Within DFT-PBE, Ti₃W₃ZrHfSi₈ [Pmm2, orthorhombic] (+1.2% equibiaxial strain in (001)) (remark: doubtful) is found to have an E_strain of 4.012 meV/atom.
WMo [P2/m] (+2% biaxial strain in the (001) plane) was studied in DFT-PBEsol, where its mean atomic volume equals 15.9 Å3/atom.
Within DFT-r2SCAN, CuNiMn₂ [R3m, rhombohedral] (shear strain of +3.6% between the [0001] and [11-20] directions) is found to have a mean nearest-neighbor separation of 2.398 Å, a minimum first-shell coordination distance d_min of Ni of 2.447 Å and a longest center-to-vertex distance in the Ni coordination polyhedron of 2.559 Å.
Within DFT-PBEsol, HLuO₂ [Pmn2₁, orthorhombic] is found to have a lowest optical phonon frequency at Γ (imaginary shown as negative) of 82.56 1/cm, a mean clamped-ion dielectric constant of 3.813 and an isotropically averaged refractive index n(λ → ∞) of 1.953.